NaSbS2 (P21/c) by DFT-PBE → E_f -0.68 eV atom⁻¹
AgPdCrF6 (Cm) by r2SCAN+U → density 5.06 g/cc, signed distance to the hull of all other phases (positive above) 36 meV per atom
triclinic Li10Ge5IrO18 (P1, no. 1) by DFT-r2SCAN → cohesion energy 4.68 eV atom⁻¹
MgZn2-type YbMg2 by DFT-r2SCAN → shear elastic modulus 23 GPa, elastic modulus 56 GPa
tetragonal BaNdTi2O6 (P4/mmm, no. 123) by DFT-PBE (remark: 4f moments left out) → net spin moment 0.00 μB per atom
MoSCl (F-43m) by rev-vdW-DF2 → net spin moment 0.00 μB per atom
tetragonal thorium nitride chloride (ThNCl) (P4/nmm, no. 129) by r2SCAN+rVV10 → E_f -2.51 eV atom⁻¹
orthorhombic V3B (Cmcm, no. 63) by DFT-PBE → density 6.01 g/cc, signed distance to the hull of all other phases (positive above) 40 meV per atom, cohesion energy 6.02 eV atom⁻¹, DOS(E_F) 0.94 per eV per atom
tetragonal Ti4NiBi2 (I4/mcm, no. 140) by DFT-PBE → E_f -0.30 eV atom⁻¹
half-Heusler titanium cobalt antimonide by DFT-HSE06 → calculated band gap 1.41 eV
rhombohedral ferric chloride (FeCl3) (R-3c, no. 167) by r2SCAN+U+rVV10 → maximal altermagnetic spin-splitting energy 0.23 eV, average altermagnetic (AM) splitting of opposite-spin bands 0.031 eV, energy by which the lowest altermagnetic ordering is favored over its best non-AM competitor 36.0 meV per magnetic atom
orthorhombic Mg4CdZnN4 (Cmmm, no. 65) by DFT-r2SCAN → E_f -0.58 eV atom⁻¹
orthorhombic La2Rh3IrSi4 (Ibam, no. 72) by DFT-PBEsol → net spin moment 0.00 μB per atom
orthorhombic Cu5SbS4 (Cmc21, no. 36) by DFT-HSE06 → calculated smallest direct gap 1.16 eV
trigonal BiGaTeO6 (P312, no. 149) by DFT-r2SCAN → atomic volume 12.8 A^3/atom
rhombohedral Cu3TeS3Cl (R3m, no. 160) by DFT-HSE06 → calculated smallest direct gap 1.91 eV